{"compound": "m-HfO2", "system": "fluorine interstitial next to aluminum substituting for hafnium (F_i–Al_Hf), -2 charge state, on the oxygen site with 3 hafnium neighbors between 2.04 and 2.14 Å", "method": "r2SCAN meta-GGA", "remark": "such values missed their lab check", "initial-state ΔEB(O 1s), defective minus perfect crystal, for a single atom 3.2 Å from the defect centre (lower signed value of 2 site types there) [eV]": -0.55, "O 1s BE(defective) − BE(pristine), initial state only, single atom, higher-valued of 2 kinds of site at 3.2 Å from the defect centre [eV]": -0.47, "initial-state O 1s core-level shift ΔEB with respect to the perfect crystal for the atom at 3.5 Å from the defect centre [eV]": -0.61, "initial-state ΔEB(O 1s), defective minus perfect crystal, for a single atom 3.7 Å from the defect centre (lower signed value of 2 site types there) [eV]": -0.59, "O 1s BE(defective) − BE(pristine), initial state only, single atom, higher-valued of 2 kinds of site at 3.7 Å from the defect centre [eV]": -0.38, "initial-state O 1s core-level shift ΔEB with respect to the perfect crystal for the atom at 3.9 Å from the defect centre [eV]": -0.52}
{"compound": "alpha-quartz SiO2", "space_group": "P3221", "system": "As on Si's site next to C on Si's site, charge +1", "method": "r2SCAN meta-GGA", "remark": "such values missed their lab check", "initial-state O 1s core-level shift ΔEB with respect to the perfect crystal for the atom at 4.8 Å from the defect centre [eV]": 0.75, "initial-state Si 2p core-level shift ΔEB with respect to the perfect crystal for the atom at 4.9 Å from the defect centre [eV]": 0.82}